InAl2P3 [P3m1, no. 156] by DFT (PBEsol) -> directional harmonic mean hole mass ⟨1/mh*⟩⁻¹ 0.298 m₀, Hill shear modulus 40.34 GPa, Young's modulus (Voigt–Reuss–Hill average) 103.4 GPa, c11 140.3 GPa, c12 51.93 GPa